Computed values

vdW-DF-cx gives Ba6IrPt [R-3] (remark: doubtful: it includes the strain energy of another functional's geometry) a formation energy of -0.29 eV/atom.
r2SCAN+SOC predicts that an AlMoTiW(110) slab [F4̄3m, #216] (8.8 Å film) has a surface energy of 2.29 J/m2.